amorphous indium gallium zinc oxide with an atomic ratio of In:Ga:Zn = 1:1:2, Zn atom (neighbours O at 1.85, 1.97 and 2.10 Å; H at 1.67 Å; nearest metal In at 3.03 Å; 1.67 Å from the defect) at an O vacancy holding one H (charge +1; as H on metal; the missing O was bonded to 2 In and 2 Zn; nearest metals Zn at 1.7 Å, In at 2.2 Å, In at 2.5 Å, Zn at 2.7 Å and Ga at 3.2 Å); HSE06 ΔSCF on r2SCAN geometries (remark: not checked against measurements; a learned potential made the glass; without the cell's charged background, about 0.2 eV higher per unit of positive charge); core-level Zn 2p binding-energy shift (relative to its element's mean in the defect-free film): 0.46 eV
In-Zn-O in the amorphous phase (In:Zn at. ratio 1:3), Zn atom (with a share of the trapped electrons; neighbours O at 1.95, 2.02 and 2.12 Å; nearest metal Zn at 2.48 Å; 1.62 Å from the defect) at an O vacancy (charge 0; the missing O was bonded to 4 Zn; nearest metals Zn at 1.6 Å, Zn at 1.8 Å, Zn at 1.9 Å, Zn at 2.1 Å and Zn at 3.5 Å); r2SCAN ΔSCF (remark: not checked against measurements; a learned potential made the glass); core-level Zn 2p binding-energy shift (relative to its element's mean in the defect-free film): 0.17 eV
zinc-blende ZnS, vacant Zn site (Va<sub>Zn</sub>), charge -2, atom: Zn with 4 S at 2.26 to 2.37 Å, 3.7 Å from the defect; r2SCAN ΔSCF (remark: such values missed their lab check, which had only other elements); core-level Zn 2p binding-energy shift (relative to the perfect crystal): -0.92 eV; initial-state part of the Zn 2p shift (relative to the perfect crystal): -0.92 eV; final-state (screening) part of the Zn 2p shift (relative to the perfect crystal): 0.00 eV
amorphous indium gallium zinc oxide with an atomic ratio of In:Ga:Zn = 5:1:6, Zn atom (neighbours O at 1.99, 2.01 and 2.12 Å; H at 1.87 Å; nearest metal Zn at 2.64 Å; 1.87 Å from the defect) at an O vacancy with one H 2.1 Å away (charge -1; as H on metal; the missing O was bonded to 2 In and 2 Zn; the metals nearest to the vacant site are In at 1.4 Å, Zn at 2.2 Å, Zn at 2.6 Å, Zn at 2.7 Å and In at 2.7 Å); HSE06 ΔSCF on r2SCAN geometries (remark: not checked against measurements; a learned potential made the glass; the structure isn't a minimum in HSE06; it may ionize in a larger cell; metals trap two of the electrons, and in HSE06 such forms are almost never as stable as charge +1; without the cell's charged background, about 0.2 eV higher per unit of positive charge); core-level Zn 2p binding-energy shift (relative to its element's mean in the defect-free film): 0.14 eV
amorphous In-Ga-Zn oxide (In:Ga:Zn = 2:1:3), Zn atom (neighbours O at 1.93, 1.95, 2.08, 2.20 and 2.39 Å; nearest metal Zn at 2.95 Å; 2.58 Å from the defect) at interstitial H (charge +1; as a hydroxyl; nearest metals Zn at 2.6 Å, Ga at 2.8 Å, In at 2.8 Å, In at 2.8 Å and Ga at 2.9 Å); r2SCAN ΔSCF (remark: not checked against measurements; a learned potential made the glass; includes a lasting rearrangement of the glass; without the cell's charged background, about 0.2 eV higher per unit of positive charge); core-level Zn 2p binding-energy shift (relative to its element's mean in the defect-free film): 0.00 eV
amorphous SiO<sub>2</sub> on an amorphous InGaZnO<sub>4</sub> substrate, Zn atom (bonded to 4 O at 1.94 to 2.22 Å and 1 Cl at 2.43 Å; bonded to the added Cl; 0.2 Å into the amorphous InGaZnO4 from the interface) at an O vacancy with added Cl (charge +1; 2.5 Å into the amorphous InGaZnO4 from the interface) in a stack; r2SCAN ΔSCF on HSE06 geometries (remark: atoms' shifts narrowly missed their lab check; one small model of the interface; includes a wider rearrangement of the stack); core-level Zn 2p binding-energy shift (relative to the mean line inside the amorphous InGaZnO4 without the defect): 0.68 eV
Ga-Zn-O in the amorphous phase (Ga:Zn at. ratio 1:5), Zn atom (with a share of the trapped electrons; neighbours O at 1.99, 2.15 and 2.15 Å; nearest metal Zn at 2.42 Å; 1.63 Å from the defect) at an O vacancy (charge 0; the missing O was bonded to 1 Ga and 2 Zn; nearest metals Zn at 1.6 Å, Zn at 1.6 Å, Ga at 2.4 Å, Zn at 2.7 Å and Zn at 2.8 Å); r2SCAN ΔSCF (remark: not checked against measurements; a learned potential made the glass); core-level Zn 2p binding-energy shift (relative to its element's mean in the defect-free film): -0.16 eV
amorphous In-Zn oxide (In:Zn = 1:2), Zn atom (neighbours O at 1.94, 1.99 and 2.01 Å; H at 1.68 Å; nearest metal Zn at 2.94 Å; 1.68 Å from the defect) at an O vacancy holding two H (charge +2; as one H on metal and a hydroxyl; the missing O was bonded to 2 In and 2 Zn; nearest metals Zn at 1.9 Å, In at 2.4 Å, Zn at 2.7 Å, In at 2.7 Å and Zn at 3.1 Å); LAK ΔSCF on r2SCAN geometries (remark: not checked against measurements; a learned potential made the glass; without the cell's charged background, about 0.2 eV higher per unit of positive charge); core-level Zn 2p binding-energy shift (relative to its element's mean in the defect-free film): 0.41 eV
low-density amorphous InGaZnO<sub>4</sub> (5.24 g/cm³), Zn atom (neighbours O at 1.95, 1.99 and 2.03 Å; H at 1.65 Å; nearest metal Ga at 2.74 Å; 1.65 Å from the defect) at an O vacancy with one H 2.1 Å away (charge -1; as H on metal; the missing O was bonded to 2 Ga and 1 Zn; the metals nearest to the vacant site are Ga at 1.4 Å, Ga at 1.4 Å, Zn at 1.9 Å, Ga at 3.8 Å and In at 3.8 Å); r2SCAN ΔSCF (remark: not checked against measurements; a learned potential made the glass; metals trap two of the electrons, and in HSE06 such forms are almost never as stable as charge +1; without the cell's charged background, about 0.2 eV higher per unit of positive charge); core-level Zn 2p binding-energy shift (relative to its element's mean in the defect-free film): 0.03 eV
amorphous In-Ga-Zn oxide (In:Ga:Zn = 3:1:1), Zn atom (neighbours O at 1.88, 1.91, 2.03 and 2.13 Å; nearest metal Ga at 3.01 Å), defect-free, quenched sample 8; HSE06 ΔSCF on r2SCAN geometries (remark: not checked against measurements; a learned potential made the glass); core-level Zn 2p binding-energy shift (relative to its element's mean in the defect-free film): 0.20 eV
amorphous In-Ga-Zn oxide (In:Ga:Zn = 1:1:4), Zn atom (neighbours O at 1.96, 2.04, 2.04 and 2.50 Å; H at 1.68 Å; nearest metal Zn at 2.94 Å; 1.68 Å from the defect) at an O vacancy holding two H (charge 0; as two H on metals; the missing O was bonded to 2 In and 2 Zn; nearest metals In at 2.0 Å, Zn at 2.1 Å, Zn at 2.2 Å, In at 2.9 Å and Ga at 3.1 Å); r2SCAN ΔSCF (remark: not checked against measurements; a learned potential made the glass); core-level Zn 2p binding-energy shift (relative to its element's mean in the defect-free film): 0.32 eV
In-Zn-O in the amorphous phase (In:Zn at. ratio 1:5), Zn atom (neighbours O at 1.96, 1.97 and 1.97 Å; H at 1.63 Å; nearest metal Zn at 2.86 Å; 1.63 Å from the defect) at interstitial H (charge -1; as H on metal; nearest metals Zn at 1.6 Å, In at 1.9 Å, Zn at 2.2 Å, Zn at 3.1 Å and In at 3.2 Å); HSE06 ΔSCF on r2SCAN geometries (remark: not checked against measurements; a learned potential made the glass; usually not the lowest form at this charge; includes a lasting rearrangement of the glass; without the cell's charged background, about 0.2 eV higher per unit of positive charge); core-level Zn 2p binding-energy shift (relative to its element's mean in the defect-free film): 0.40 eV